DFT results

We ran transition-state theory on optB88-vdW//r²SCAN+rVV10 on the reaction [C2H5S]* + MoCl5 → Cl* + [C2H5S]MoCl4* at a full inhibitor layer of diethyl disulfide (bound by Et2S2 → 2 C2H5S*; 2.8 per nm²), less one molecule per cell, on bare (100) face of TiN (1.78 nm² cell, gas at 10 Pa) (remark: not checked against measurements; from a constrained structure, not a true saddle; in the adsorbed product the ligand only bridges to the surface; with estimated vibrations) and found that its log10 of the reverse rate constant in s⁻¹ at 400 °C is 11.7.
When the reaction Hf(NEtMe)4 → HfC12H32N4(H)* (in which the surface's O-H bond parts, with what it took from the surface in brackets; Hf(NEtMe)4 = tetrakis(ethylmethylamido)hafnium) at a full inhibitor layer of bis(dimethylamino)dimethylsilane (bound by SiMe2(NMe2)2 + H* → SiC4H12N* + C2H7N; 1.7 per nm²) on amorphous HfO<sub>2</sub> with 6.7 OH/nm² (1.19 nm² cell, gas at 10 Pa) is calculated with transition-state theory on ωB97M-V//r²SCAN+rVV10 (remark: not checked against measurements; a product has no bond to the surface, and might desorb; one patch of a glass that a learned potential made; with estimated vibrations), the log10 of the reverse rate constant in s⁻¹ at 250 °C is 10.9.